HSE06 at r2SCAN's lattice predicts that a boron-on-carbon substitution next to a sulfur-on-carbon substitution in 4H-silicon carbide (4H structure, net charge +1, Cs-symmetric geometry) has an average B–Si bond length over 4 bonds to the defect B of 1.904 angstrom. PBEsol on HSE06 geometries gives a niobium-on-hafnium substitution next to a strontium-on-hafnium substitution in monoclinic hafnium oxide in P2₁/c, monoclinic (charge -2, spin 1/2, about C1 symmetry, nucleus: Hf with 7 O at 2.05 to 2.24 Å, 3.39 Å from the atom with the most spin) a net unpaired spin inside the atomic Voronoi polyhedron of 0.009 electrons. HSE predicts that substitutional antimony next to the nitrogen interstitial in c-silicon (lowest-energy configuration for each charge state) has a variation in defect formation energy with Fermi level at the top of the valence band, charge state +1, isotropic volume change of -1.5% of 158 meV, a variation in defect formation energy with Fermi level at the top of the valence band, charge state +1, isotropic volume change of +1.5% of -154 meV, a formation energy shift for q = +1 at EF = EV under -2% in-plane biaxial strain on (001), energetically preferred orientation of 1 meV, a formation energy shift for q = +1 at EF = EV under +2% in-plane biaxial strain on (001), energetically preferred orientation of -263 meV, a change in defect formation energy at -1% strain under uniaxial stress along [110] for charge state +1, most favorable orientation, Fermi level at the VBM of -8 meV and a change in defect formation energy at +1% strain under uniaxial stress along [110] for charge state +1, most favorable orientation, Fermi level at the VBM of -67 meV. r2SCAN on HSE06 geometries predicts that a nitrogen-on-arsenic substitution next to a selenium-on-arsenic substitution in cubic gallium arsenide (charge 0, spin 1/2, about Cs symmetry, nucleus: As with 4 Ga at 2.44 to 2.50 Å, 2.5 Å from the atom with the most spin, mean of 2 alike) (remark: this charge is never the stable one; the cell is far too small for this state) has a CQ(⁷⁵As) of 31.6 MHz and a net unpaired spin inside the atomic Voronoi polyhedron of 0.030 electrons. r2SCAN on r2SCAN+rVV10 geometries predicts that a C atom (bonded to 2 H, C and I) of intact adsorbed EtI on adsorbate-free W(110) (surface coverage 0.88 nm⁻²) (remark: at best metastable, as a reacted form is lower) has a Bader atomic charge q(C) in the electronic ground state of -0.17 e, a C Bader charge (core-hole state, incl. hole charge) of -1.12 e and a change in adsorbate Bader electron population from the ground state to the core-hole state (overestimates electron transfer) of 0.90. r2SCAN+rVV10 gives the reaction La-O + HF → La-F + H-O of one molecule with one La-O bond in amorphous phase of La₂Hf₂O₇ (single 2.43 Å bond chosen for a low TS, attacked La in LaO_5 coordination, leaving O in OHf_1La_2 coordination with angles of 118° and 129° to the bond, in the product) (remark: a learned potential made the glass; other bonds change too; the molecule falls apart with no barrier; the attacked bond doesn't fully break) a q_Bader(attacked La) of 2.18 e, a net Bader charge on the departing O of -1.32 e, a net atomic charge of the molecule's F from Bader analysis of -0.84 e and a Bader effective charge of the H atom that undergoes transfer of 0.59 e. harmonic transition-state theory on r2SCAN+rVV10//rev-vdW-DF2 predicts that the surface reaction SiH₂I₂(a) → SiH₂I(a) + I(a) on the Si termination of tetragonal WSi₂(112) in the presence of 5.6 preadsorbed I atoms per nm² (cell cross-section 1.24 nm^2) (remark: the same calculation in rev-vdW-DF2 missed its lab check on clean surfaces' barriers; the surface itself rearranges; the layer rearranges into a higher form than its reference, and a lower one may exist; an adsorbed state may be short-lived; the layer has a lower arrangement that the search missed; may include a further rebuilding of the surface) has a log₁₀(k_−1/s⁻¹), reverse step, per site with θ = 1 for each reacting adsorbate, T = 300 °C of 2.5. B3LYP-D4/C-PCM with no outer waters predicts that aqueous [Rh(C5H7O2)(H2O)4]²⁺ (octahedral, singlet, ligand bound by 2 carbonyl O; ligand, in any protonation state: acetylacetonate) has a highest harmonic vibrational frequency of 3776 cm^-1. r2SCAN on r2SCAN+rVV10 geometries predicts that a surface O atom (bonded to 2 Zr, and to Si of the adsorbate; 0.1 Å above the adsorbate-free surface's top heavy atom) beside reacted SiMe3F (split into C3H9Si (on O) and F (on Zr)) on bare, unpassivated (-111) surface of the monoclinic polymorph of ZrO₂ (surface coverage 0.75 nm⁻²) (remark: other products may be lower) has a Bader atomic charge q(O) in the electronic ground state of -1.50 e and an O Bader charge (core-hole state, incl. hole charge) of -0.89 e. HSE predicts that Ge on Si's site next to S on O's site in α-quartz SiO2 in P3221 (in its lowest form at each charge) (remark: the supercell may bias an open shell's anisotropy; not checked against measurements) has a variation in defect formation energy with Fermi level at the top of the valence band, charge state +1, isotropic volume change of -1.5% of 40 meV, a variation in defect formation energy with Fermi level at the top of the valence band, charge state +1, isotropic volume change of +1.5% of -31 meV, a strain-induced shift in formation energy under -2% in-plane biaxial strain on (001), q = +1, EF = E_VBM of 104 meV, a strain-induced shift in formation energy under +2% in-plane biaxial strain on (001), q = +1, EF = E_VBM of -56 meV, a change in defect formation energy at -1% strain under uniaxial stress along [100] for charge state +1, most favorable orientation, Fermi level at the VBM of 7 meV and a change in defect formation energy at +1% strain under uniaxial stress along [100] for charge state +1, most favorable orientation, Fermi level at the VBM of -39 meV. ωB97M-V/C-PCM//B3LYP-D4 predicts that the aqueous cleavage of the Si-Si bond of SiH2(SiH3)-SiH3 (a cluster model of silicon) by HF2⁻ (4 further explicit waters, etchant at 1 mol/L, associative path) (remark: this method missed its lab check) has a free energy of the pre-reaction complex with respect to the isolated reactants at 25 °C of 35.2 kJ mol⁻¹, a ΔG_TS1 vs. isolated reactants (Si–F bond making plus 2 H transfers, T = 25 °C) of 65.4 kJ mol⁻¹, a free energy of the adduct intermediate relative to the isolated reactants at 25 °C of 59.5 kJ mol⁻¹, a ΔG‡ of TS2 for Si–Si scission with 2 H transfers at 25 °C, measured from the separated reactants of 108.8 kJ mol⁻¹ and a relative Gibbs energy of the post-reaction complex (25 °C, separated reactants as zero) of -59.9 kJ mol⁻¹. RPBE//r2SCAN+rVV10 gives the ligand transfer F* + AlCl(CH3)2 → CH3* + AlFCl(CH3), which hands CH3 to a top Sn atom (originally bonded to 6 F) on SnF₄ (001) (1.65 nm^2 surface supercell) (remark: not checked against measurements) an adsorption energy E_ads prior to reaction, with negative values for exothermic adsorption of 0.23 eV, a reaction energy from the separated reactants to the separated products of -1.69 eV, an energy change from the separated reactants to the products as adsorbed, desorption not included of -1.78 eV and a product desorption energy of 0.10 eV. rev-vdW-DF2 predicts that the In_Ti defect 3.8 Å beneath the Si/Ti-terminated (0001) surface of Ti₅Si₃ (remark: this method missed its lab check on pure metals) has an In-on-Ti defect formation energy E_f (chemical potentials: gas-phase InH₃ − 3/2 H₂ for In, elemental solid for Ti) of 0.46 eV. r2SCAN+rVV10 gives tetragonal (P42/nmc) Hf0.5Zr0.5O2 with K on 6.25% of the cation sites and compensating vacancies on 4.69% of the O sites (stress-free, one quasi-random Hf15Zr15K2O61 cell) (remark: this method missed its lab check; the tetragonal cell is distorted, and is tetragonal only on average) an orientationally averaged static dielectric constant, clamped cell of 30.3, a smallest principal value of εr^S (static) of 23.4, an intermediate principal value of the clamped static dielectric tensor of 28.1 and a largest eigenvalue of the static dielectric tensor at fixed strain of 39.5. r²SCAN predicts that an O atom (bonded to 2 In and 1 Ga; 3.90 Å from the defect) at an O vacancy (charge 0; the missing O was bonded to 2 In and 2 Zn; nearest metals Zn at 1.4 Å, Zn at 1.5 Å, In at 2.4 Å, In at 2.6 Å and Zn at 3.6 Å) in amorphous mixed oxide of indium, gallium and zinc in the atomic proportions 3:1:1 (remark: not checked against measurements; a learned potential made the glass; with the core hole its sign may differ) has an initial-state oxygen 1s core-electron binding energy minus its mean value in the film without defects of 0.34 eV and an initial-state chemical shift of the O 1s XPS binding energy from the same atom's defect-free value of -0.03 eV. r2SCAN+rVV10 gives Sb_n (n = 5) on O-precovered Ru(0001) (¼ ML O in hcp hollows, 2×2 periodicity) (energetically best arrangement flat on the substrate) (remark: the slab's magnetism may be an artefact) a shortest Sb-Sb distance in the cluster of 2.94 angstrom, a minimum distance to surface Ru atoms of 2.57 angstrom, a Q_Bader of the cluster of 1.48 e, a cluster-projected net spin moment, Hirshfeld scheme of 0.0 μB and an adhesion energy relative to the free cluster frozen in its supported geometry (positive = bound) of 12.92 eV. rev-vdW-DF2//r2SCAN+rVV10 predicts that the reaction O-H* + Zr(OMe)4 → O-Zr(OMe)3* + MeOH (first ligand exchange) on hydroxylated α-phase Al₂O₃(0001) at 15.3 bridging OH per nm² (slab area 1.37 nm² per cell) (remark: not checked against measurements) has a binding energy of the reactant to the surface (negative if bound) of -1.79 eV, a reaction energy from separated reactants to separated products of -1.32 eV, a reaction energy from separated reactants to separated products at the most favorable site found of -1.40 eV, a net energy change for adsorption plus surface reaction, starting from separated reactants and excluding product desorption of -2.06 eV and a desorption energy of the gas-phase product of 0.74 eV. r²SCAN predicts that a carbon-on-silicon substitution next to a hafnium-on-silicon substitution in β-silicon nitride in P6₃/m, hexagonal (lowest-energy configuration for each charge state) (remark: the supercell may bias an open shell's anisotropy; not checked against measurements) has a dΔE_f/dε for (001) in-plane biaxial strain (positive in tension), q = +1, εF = 0 at the VBM of -258 meV/%, a strain derivative of the defect formation energy for uniaxial stress along [100] (tensile strain positive), charge state +1, EF at the VBM, minimum over defect orientations of -212 meV/% and a max ∂E_form/∂ε for [100] uniaxial stress, tension positive, maximum taken over orientations, charge state q = +1, εF = VBM of 86 meV/%. HISS gives V_O near the a-Y₂O₃/a-SiO₂ interface (d = 0.7 Å from interface 1 into a-Y₂O₃, first shell 1 Si / 3 Y, EF = EV (a-Y₂O₃), μ ref. O₂ molecule) (remark: one site in one model; a nearby site is lower; a lower state of another sort isn't counted; not checked against measurements) a formation energy of the defect with charge q = +1 of 3.50 eV. CCSD(T)//ωB97X-D3(BJ) gives the ligand-exchange pathway from RhF₆ + BCl₃ to RhClF₅ + BCl₂F in the gas phase (remark: not checked against measurements) an enthalpy of reaction at 298 K of -104.1 kJ mol⁻¹. r²SCAN predicts that N_O + F near the interface of amorphous SiO₂ on amorphous InGaZnO₄ (1.3 Å into the a-InGaZnO₄ from interface 1) (remark: one site in one model; the glass itself may hold the carrier; includes a wider rearrangement of the stack; an unsure charge correction; its depth differs with its charge; the same calculation in HSE06 missed its lab check) has a thermodynamic transition level ε(+6/+4) relative to the valence band maximum of amorphous InGaZnO₄ of 0.01 eV, a thermodynamic transition level ε(+4/+2) relative to the valence band maximum of amorphous InGaZnO₄ of 1.05 eV and a thermodynamic transition level ε(+2/-1) relative to the valence band maximum of amorphous InGaZnO₄ of 1.48 eV. PBEsol on r2SCAN geometries gives an extra Fe atom in organosilicate low-k glass (SiCOH) with one methyl group bonded to each Si (charge state 0, ground-state site in each structural model, averaged over models) (remark: not checked against measurements; the glass is a bond-switching model) a solution energy with bulk iron as the reference state of 4.18 eV and an insertion energy relative to an isolated Fe atom of -1.48 eV. PBEsol ΔSCF on r2SCAN geometries predicts that an oxygen-on-nitrogen substitution next to the hydrogen interstitial in hexagonal boron nitride (at the measured lattice, charge 0, atom: B with 1 H at 1.19 Å, 2 N at 1.49 Å and 1 O at 1.72 Å, 1.2 Å from the defect) (remark: such values missed their lab check, which had only other elements) has a change in boron 1s binding energy from its perfect-crystal value of -0.24 eV. LAK on r2SCAN geometries gives an In atom (bonded to 6 O; 3.81 Å from the defect) at interstitial H (charge -1; as H on metal; nearest metals In at 1.8 Å, Ga at 2.3 Å, In at 2.9 Å, In at 2.9 Å and In at 3.7 Å) in amorphous mixed oxide of indium, gallium and zinc in the atomic proportions 10:1:1 (remark: such values missed their lab check, which had only other elements; a learned potential made the glass; usually not the lowest form at this charge) a ¹¹⁵In nuclear quadrupole coupling constant (C_Q) of 107 MHz. r2SCAN ΔSCF predicts that Al on Hf's site next to Y on Hf's site in HfZrO4 in Pc (polar orthorhombic phase, Hf and Zr in alternate (001) planes, charge -2, atom: Y with 7 O at 2.16 to 2.45 Å, part of the defect) (remark: such values missed their lab check, which had only other elements) has an Y 3d core-level shift with respect to Y_Hf in the -1 charge state of -0.04 eV, an initial-state Y 3d binding-energy shift with respect to the Y_Hf defect with charge -1 of -0.02 eV and a final-state component of the Y 3d CLS (vs. Y_Hf with q = -1) of -0.02 eV. HSE06 on r2SCAN+rVV10 geometries predicts that wurtzite Al0.67Sc0.33N with Ca on 8.33% of the cation sites and Si on 8.33% of the cation sites (stress-free, one quasi-random Al24Sc16Si4Ca4N48 cell, lowest unconstrained path found for polarization reversal in 48 formula units) (remark: not checked against measurements) has a switching barrier Eb of 56.5 meV per formula unit. HSE06 on r2SCAN geometries predicts that an O atom (bonded to 1 In and 2 Ga; 3.34 Å from the defect) at an O vacancy holding one H (charge +1; as H on metal; the missing O was bonded to 1 In and 2 Ga; nearest metals Ga at 1.9 Å, In at 2.3 Å, Ga at 2.5 Å, Ga at 2.8 Å and Ga at 3.5 Å) in amorphous In-Ga oxide (In:Ga = 1:2) (remark: such values missed their lab check; a learned potential made the glass; the sign means little, as η is near 1) has a ¹⁷O quadrupolar coupling constant C_Q of 5.43 MHz. r²SCAN gives interstitial H in amorphous Al-Sn-Zn oxide (Al:Sn:Zn = 1:2:4) (charge -1, with H bonded to Zn at 1.62 Å, Zn at 1.69 Å, and 2.40 Å from the nearest O) (remark: a learned potential made the glass; this method's wavenumbers just missed their lab check) a highest H vibrational frequency in the harmonic approximation of 1698 cm^-1 and a q_Bader(H) of -0.41 e. TASK on r2SCAN geometries predicts that BP (space group F-43m) doped with Si to 2.7×10²¹ cm⁻³ (6.25% substitution of B) (non-SOC calculation, ordered array of neutral impurities, host at its undoped r2SCAN lattice constants) (remark: the same calculation in HSE06 missed its lab check) has a conduction-electron optical mass m_opt of 0.421 m0 and a bare free-carrier plasmon energy of 2.96 eV. PBEsol (partly with r2SCAN force constants) + T-matrix and Boltzmann transport gives a calcium-on-indium substitution in indium gallium zinc oxide (ZnInGaO₄) in R3m, rhombohedral (ordered model, q = -1, n_def = 1×10²⁰ cm⁻³, without phonon-carrier scattering) (remark: the same calculation in r2SCAN missed its lab check on dopants that give free carriers; the defect's scattering is probably a little low; the real, disordered material conducts heat much less well) an avg. phonon-defect relaxation rate 1/τ_def (f = 3 THz) of 26 ns⁻¹. rev-vdW-DF2 gives scission of surface-bound Hf(NH₃)I₂ into surface-bound HfI₂ and NH₃ on the Hf/N termination of HfN(100) a r(Hf···N) of the scissile bond in the transition structure of 2.74 angstrom, an imaginary frequency of the transition state (magnitude, rigid slab) of 146 cm^-1, a net QTAIM charge on the adsorbate in the transition state of -0.19 e and a ΔE_ZPE‡ for the forward reaction of -0.04 eV. r2SCAN ΔSCF on r2SCAN+rVV10 geometries predicts that a Si atom (in Cl3Si; bonded to 3 Cl, and to Ge of the surface) of the adsorbed product of the step SiCl3* → SiCl2* + Cl* (earlier: Si2Cl6 dissociates at its bond to SiCl3; SiCl3 = trichlorosilyl) on clean Ge(100)-p(2×2) with buckled dimers (surface coverage 0.78 nm⁻²) (remark: not checked against measurements; the product may have lower forms) has a Si 2p3/2 BE shift (reference: Si attached to Si and 3 Cl in Si₂Cl₆ vapor) of -2.14 eV, an initial-state contribution to the Si 2p3/2 core-level shift relative to Si bonded to 3 Cl and Si in gas-phase Si₂Cl₆ of -0.27 eV and a final-state contribution to the Si 2p3/2 core-level shift relative to Si bonded to 3 Cl and Si in gas-phase Si₂Cl₆ of -1.87 eV.